Simulation summary

formula, system, theory, remark, result
gas-phase dissociative ionization e⁻ + GeMe2F2 → GeMeF2 + CH3⁺ + 2 e⁻, -, r2SCAN-D4//ωB97X-D3(BJ), not checked against measurements, reaction threshold energy from thermochemistry at 0 K 13.37 eV
GaN, "rhodium substitutional on gallium (RhGa), q = +2", PBEsol, "from a small supercell, whose images affect the defect strongly", on-site force constant of Rh along the softest direction 18.2 eV/Å²; on-site force constant of Rh along the intermediate principal axis 20.4 eV/Å²; largest eigenvalue of the on-site force-constant matrix of Rh 20.4 eV/Å²
polar orthorhombic (Pca21) HfO2 with N on 3.12% of the anion sites and F on 3.12% of the anion sites, Hf₃₂O₆₀N₂F₂ cell at its equilibrium lattice parameters, r2SCAN+rVV10, -, Bader charge of Hf (average) 2.72 e; Bader charge of N (average) -1.74 e; Bader charge of O (average) -1.37 e; Bader charge of F (average) -0.82 e
oxygen vacancy in amorphous InGaZnO₄ (cooling rate 3 K/ps), "O bonded to In ×2, Ga ×1 and Zn ×1, mean of such sites", r2SCAN, a learned potential made the glass; not checked against measurements, "energy relative to the average O site, charge +2 -0.16 eV"
a-InGaO (In:Ga = 1:2), "O atom (bonded to 2 In and 1 Ga; 3.11 Å from the defect) at an O vacancy (charge 0; the missing O was bonded to 1 In and 2 Ga; nearest metals Ga at 1.4 Å, Ga at 2.0 Å, In at 2.1 Å, Ga at 3.4 Å and Ga at 3.4 Å)", LAK on r2SCAN geometries, such values missed their lab check; a learned potential made the glass, C_Q(¹⁷O) 4.99 MHz
a free-standing (110) film of 6 cation layers cut from tetragonal (P42/nmc) ZrO2, "indexed on a 3.6 × 3.6 × 5.2 Å cell, with 2 H2O taken up on each face per 26 Å² cell", r2SCAN+rVV10, this method missed its lab check, "surface formation energy (mean of both faces, relative to the crystal and free H2O at 0 K) -0.23 J/m^2; binding energy per adsorbed H₂O relative to the pristine film (negative for favorable binding) -1.951 eV"
"breaking of the Nb-O bond in a cluster model of Nb₂O₅, NbO(OH)₂-ONbO(OH)₂, on reaction with H₃PO₄ in the aqueous phase", "extra explicit waters: 3, etchant: 1 M, path: new group binds to the metal first", B3LYP-D4/C-PCM, "this method missed its lab check; rough, as its top isn't a saddle; the metal has fewer neighbors than in many solids, so may react far more easily than its film; the metal may hold too few waters; ωB97M-V's barriers on metals are below measured ones; forms with a further bridge, which can be much lower, were left out", free energy difference at 25 °C between the two points that fix the ωB97M-V barrier (upper minus lower) 38.4 kJ/mol
reaction AsH₂I⁺(g) → AsHI⁺(g) + H(g), -, ωB97M-V//ωB97X-D3(BJ), not checked against measurements; the ion may have a lower form, ΔE of dissociation at 0 K 2.10 eV
nitrogen-on-oxygen substitutional defect in amorphous indium-gallium-zinc oxide (In:Ga:Zn molar ratio of 1:1:2), in place of an O atom that had two Ga neighbors at 1.84 and 1.88 Å and one Zn neighbor at 1.97 Å, HISS, "a learned potential made the glass; not checked against measurements, and a related check on crystals missed; one site in one model", "O vacancy filling energy relative to ½N₂ (q = 0 empty, q = -1 filled, EF at the CBM, negative if exothermic) -0.94 eV; O vacancy filling energy relative to ½N₂ (q = +2 empty, q = -1 filled, EF at the CBM, negative if exothermic) -0.73 eV"
4H-SiC, "fluorine–oxygen complex (F_C–Oᵢ), 4H polytype, charge 0, spin 1/2, on the quasi-cubic site of C, about Cs symmetry, nucleus: C with 4 Si at 1.87 to 1.89 Å, 4.54 Å from the atom with the most spin, mean of 2 alike", HSE06, probably depends on the cell's size, A_iso(¹³C) 16.7 MHz; b(¹³C) (where A∥ = a + 2b) 0.43 MHz; Voronoi spin population of the atom 0.007 electrons; s-orbital spin population in the atom's PAW sphere 0.002 electrons; Np↑ − Np↓ in the atom's PAW sphere 0.003 electrons
"bare Si(100), with buckled dimers (p(2×2))", "Zr atom (bonded to 4 N, and to 2 Si of the surface) of intact adsorbed Zr(NMe2)4, coverage 0.85 per nm²", r2SCAN on r2SCAN+rVV10 geometries, "less sure, as electrons probably drifted into a level that the hole pulls down", Bader charge of Zr with the core hole (hole charge included) 1.95 e; adsorbate's uptake of Bader electrons in response to core ionisation (overstates the charge transfer) 0.67
the gas-phase ion-pair formation e⁻ + CFClI → CFCl⁺ + I⁻ + e⁻, -, CCSD(T)//ωB97X-D3(BJ), not checked against measurements, reaction threshold energy from thermochemistry at 0 K 8.37 eV